First-principles data

compound	space group	case	method	remark	result
AgYS₂	I4₁/amd	-	DSH	-	calculated band gap 2.19 eV
Ga₃B₂P₃Sb₂	R3m	(0001)-plane biaxial strain: -0.5%	PET-OMAD-S (machine-learned potential)	-	volume 19.0 Å³/atom
TiGeSi	C2/c	-	DFT (r2SCAN)	-	lattice constant a 4.901 Å; lattice constant b 8.438 Å; lattice constant c 4.962 Å; density 5.521 g/cm³; mean distance to the nearest neighbour 2.572 Å; β of the conventional cell 119.4 °
LuCuO2	R-3m	-	DFT-PBEsol	-	calculated band gap 2.42 eV
Co₂NiSi₃P₆	C2	+2.4% biaxial strain parallel to (010), zero out-of-plane strain	hybrid DFT (HSE06)	doubtful	calculated band gap 0.31 eV
MgZnS₂	I4̄2d	external pressure of 2 GPa	MACE-MPA-0 (machine-learned potential)	-	volume 21.0 Å³/atom
In₄GaAsSb₄	Imm2	external pressure of 4.5 GPa	DFT (r2SCAN)	-	volume 30.1 Å³/atom
Cd₉Li	P4/mmm	-	DFT (r2SCAN)	-	density 8.077 g/cm³; mean distance to the nearest neighbour 3.041 Å; lattice constant a 3.162 Å; mean distance from the Cd site to its 12 nearest neighbours 3.111 Å